amorphous Ni60Nb40 with one Ni atom replaced by Cu, mean of the per-site values; RPBE on r2SCAN geometries (remark: not checked against measurements; a learned potential made the glass; only 2 sites gave a value; sites were chosen for an easy hop of the host's atom); vacancy binding energy, E_b, with a neighbouring Ni vacancy (positive if attractive) 0.05 eV; ΔE‡ for the hop into a neighboring Ni vacancy 0.14 eV
amorphous Ni60Nb40 with one Ni atom replaced by Ru, mean of the per-site values; DFT-r2SCAN (remark: not checked against measurements; a learned potential made the glass; only 2 sites gave a value; sites were chosen for an easy hop of the host's atom); vacancy binding energy, E_b, with a neighbouring Ni vacancy (positive if attractive) 0.10 eV; ΔE‡ for the hop into a neighboring Ni vacancy 0.33 eV